DFT results

GaCuMg₆O₈ [No. 123], neutral copper-on-magnesium antisite (site 1 of 3), periodic cell with 32 atoms by DFT-LDA => density of states within about 0.4 eV of the Fermi energy 0.185 states/eV per atom
InVO₄ (indium orthovanadate) [No. 63] by r²SCAN+D3(BJ)-ATM => computed largest gap near E_F 3.725 eV, computed gap between the highest occupied and lowest unoccupied levels 3.725 eV